{"compound": "CV2", "space_group": "P-3m1", "method": "DFT (LDA)", "remark": "doubtful", "average Fermi velocity [10⁵ m/s]": 2.111}
{"compound": "Ni₂Cu₃", "space_group": "P-3m1, #164", "method": "r2SCAN+rVV10", "electronic DOS in a window of about ±0.2 eV centered on the Fermi energy [states/eV per atom]": 1.065}
{"compound": "KBiTi₂O₆", "space_group": "P4mm, #99", "method": "hybrid DFT (HSE06)", "remark": "doubtful: it relaxed to a cell whose proportions differ from the given one's by over 8%", "softest optical mode frequency at q = 0 (negative if unstable) [cm-1]": 103.2}
{"compound": "V2NbMo", "space_group": "P4/mmm", "system": "on the lattice of V2NbFe", "method": "MS0", "electronic DOS in a window of about ±0.2 eV centered on the Fermi energy [states/eV per atom]": 1.209, "average Fermi velocity [10⁵ m/s]": 4.309}